Au1 Sb1 Sr2 (space group No. 225)
functional: G0W0@r2SCAN
one-shot GW gap Eg to which the spectrum is adjusted: 1.05 eV
calculated Eg^G₀W₀: 1.05 eV

Ba2 Ge3 Pd1 (space group No. 69)
functional: r²SCAN
average volume per atom: 27.2 Å3/atom

Al7 N8 Y1 (space group No. 8)
functional: r²SCAN
calculated density: 3.59 g/cm³
formation energy ΔEcp relative to the most competing phases: 152 meV per atom
energy of cohesion: 5.74 eV atom⁻¹

B1 Ba1 S3 (space group No. 1)
functional: HSE06
calculated energy gap: 2.51 eV

S1 Ta2 (space group No. 57)
functional: r2SCAN, from the Fermi surface
directionally averaged Drude plasma energy: 1.61 eV

Mo1 O6 Sr3 (space group No. 14)
functional: r²SCAN
average electron effective mass: 1.18 mₑ

Au1 I4 Rb2 (space group No. 123)
functional: HSE06
calculated direct gap Eg^dir: 1.04 eV

Hf4 N2 Si1 (space group No. 63)
functional: r²SCAN
average volume per atom: 14.7 Å3/atom

RbCuO (space group I4/mmm)
functional: PBEsol with ACBN0's U's
bandgap calculated with ACBN0: 2.29 eV

LuNi5 (space group P6/mmm), (21-30) surface
functional: r²SCAN
surface energy σ: 2.27 J m-2

Sr4V4O11 (space group Cmmm)
functional: r²SCAN
calculated density: 5.29 g/cm³
formation energy ΔEcp relative to the most competing phases: 17 meV per atom
energy of cohesion: 5.96 eV atom⁻¹
density of states at the Fermi energy: 0.17 per eV per atom

Ag1 Al1 S1 Te1 (space group No. 9)
functional: HSEsol
calculated energy gap: 2.36 eV